Calculated properties

compound	symmetry	method	average electron effective mass [m_0]
C5H8N2O5	P-1	r2SCAN+rVV10	11.00